First-principles data

[r²SCAN] NiFe2Ta in P4/mmm, no. 123, at 2.5 GPa: DOS near EF (about ±0.2 eV) = 0.486 states/eV per atom, avg. Fermi velocity vF = 3.662 10⁵ m/s, spin polarization P close to the Fermi level = -91.04 %, largest local spin magnetic moment μ_spin = 1.981 μ_B
[optB86b-vdW] GaZnRhIr in F-43m, no. 216, +1.5% biaxial strain in the (110) plane: DOS near EF (about ±0.2 eV) = 0.263 states/eV per atom, avg. Fermi velocity vF = 8.583 10⁵ m/s, elastic strain energy = 6.343 meV/atom, average in-plane stress (tensile positive) = 5.048 GPa
[HSE06] Ti2AgAs3 in P-4m2, no. 115: DOS near EF (about ±0.2 eV) = 0.331 states/eV per atom
[HSE06] TiWVC3 in P3m1: DOS near EF (about ±0.2 eV) = 0.351 states/eV per atom, shear modulus (VRH average) = 224.7 GPa, modulus of elasticity (Hill average) = 552.4 GPa, elastic constant C11 = 634.0 GPa, elastic constant C12 = 173.5 GPa, elastic constant C13 = 213.2 GPa